DFT results

1. low-density a-InGaZnO₄ (ρ = 5.24 g/cm³), In atom (bonded to 5 O and 1 H; to 6 O without the defect; 2.19 Å from the defect) at an O vacancy holding one H (charge +1; as H on metal; the missing O was bonded to 2 In and 2 Zn; nearest metals In at 2.0 Å, Zn at 2.2 Å, In at 2.2 Å, Zn at 2.3 Å and Ga at 3.4 Å): HSE06 on r²SCAN geometries (remark: such values missed their lab check, which had only other elements; a learned potential made the glass; the sign means little, as η is near 1) ¹¹⁵In C_Q 262 MHz